Computed values

Q: What does MACE-MPA-0 (machine-learned potential) give for alpha-aluminium phosphate (biaxially strained by -0.8% in the (11-20) plane)?
A: The ΔE vs. the undeformed cell is 0.402 meV atom⁻¹ and the avg. in-plane stress (+ = tension) is -0.578 GPa.

Task: estimate the PET-OMat-S (machine-learned potential) result for Fe2Pt2PdNi3 (space group Pmm2) (-3% uniaxial strain along [001]).
Answer: ΔE vs. the undeformed cell 4.870 meV atom⁻¹ and uniaxial normal stress (compression negative) -3.863 GPa

Q: What does GGA-PBEsol give for In<sub>2</sub>AlGaO<sub>6</sub> (space group Cm) (biaxially strained by +4.5% in the (100) plane)?
A: The ΔE vs. the undeformed cell is 23.88 meV atom⁻¹ and the avg. in-plane stress (+ = tension) is 7.205 GPa.

Task: estimate the GFN1-xTB (tight binding) result for Ga<sub>3</sub>AlP<sub>4</sub> (space group Amm2) (biaxially strained by +0.75% in the (001) plane).
Answer: ΔE vs. the undeformed cell 0.799 meV atom⁻¹ and avg. in-plane stress (+ = tension) 0.766 GPa

Task: estimate the GGA-PBE result for Na6Sn2S7 (space group C2/c) (-0.75% biaxial strain in the (100) plane).
Answer: ΔE vs. the undeformed cell 0.266 meV atom⁻¹ and avg. in-plane stress (+ = tension) -0.219 GPa

Task: estimate the GGA-PBE result for In<sub>6</sub>Se<sub>7</sub> (space group P2<sub>1</sub>/m) ([100] axis strained uniaxially by -1%).
Answer: ΔE vs. the undeformed cell 0.417 meV atom⁻¹ and uniaxial normal stress (compression negative) -0.483 GPa

Q: What does GGA-PBEsol give for tetragonal scheelite BiVO4 (space group I41/a) (-0.75% uniaxial strain along [110])?
A: The ΔE vs. the undeformed cell is 0.357 meV atom⁻¹ and the uniaxial normal stress (compression negative) is -1.183 GPa.

Task: estimate the GGA-PBEsol result for KFeTe<sub>2</sub> (space group C2/c) (biaxially strained by -1.5% in the (010) plane) (remark: doubtful: it includes the strain energy of another functional's geometry).
Answer: ΔE vs. the undeformed cell -3.487 meV atom⁻¹

Q: What does MACE-MPA-0 (machine-learned potential) give for AuCu5I6 (space group P3m1) (+2% biaxial strain in the (11-20) plane)?
A: The ΔE vs. the undeformed cell is 4.007 meV atom⁻¹ and the avg. in-plane stress (+ = tension) is 1.111 GPa.

Q: What does PET-OMAD-S+D3(BJ) (machine-learned potential) give for Ge<sub>3</sub>Si<sub>3</sub>N<sub>8</sub> (space group Pm) ([100] axis strained uniaxially by -0.75%)?
A: The ΔE vs. the undeformed cell is 0.467 meV atom⁻¹ and the uniaxial normal stress (compression negative) is -1.750 GPa.

Task: estimate the PET-OMAD-S (machine-learned potential) result for YSc5N6 (space group P-3m1) (-2.4% biaxial strain in the (0001) plane).
Answer: ΔE vs. the undeformed cell 19.94 meV atom⁻¹ and avg. in-plane stress (+ = tension) -11.70 GPa

Q: What does MACE-MPA-0 (machine-learned potential) give for HfTaNi<sub>6</sub> (space group P-6m2) (biaxially strained by -1% in the (11-20) plane)?
A: The ΔE vs. the undeformed cell is 2.703 meV atom⁻¹ and the avg. in-plane stress (+ = tension) is -3.422 GPa.

Task: estimate the GFN1-xTB (tight binding) result for Al<sub>4</sub>SbAs<sub>3</sub> (space group P-43m) (biaxially strained by +1.5% in the (001) plane).
Answer: ΔE vs. the undeformed cell 2.130 meV atom⁻¹ and avg. in-plane stress (+ = tension) 0.972 GPa

Task: estimate the SevenNet-l3i5 (machine-learned potential) result for MnFe<sub>2</sub>Pd<sub>2</sub>Ni<sub>7</sub> (space group Pmm2) ([010] axis strained uniaxially by +0.8%).
Answer: ΔE vs. the undeformed cell 0.320 meV atom⁻¹ and uniaxial normal stress (compression negative) 1.068 GPa

Task: estimate the GGA-PBE result for Li16Ta2N8O (space group R-3) (-1.5% biaxial strain in the (0001) plane).
Answer: ΔE vs. the undeformed cell 2.377 meV atom⁻¹ and avg. in-plane stress (+ = tension) -2.392 GPa

Task: estimate the GGA-PBEsol result for Sn<sub>2</sub>GeSi<sub>3</sub>N<sub>8</sub> (space group Pm) (biaxially strained by -2% in the (001) plane).
Answer: ΔE vs. the undeformed cell 8.217 meV atom⁻¹ and avg. in-plane stress (+ = tension) -5.260 GPa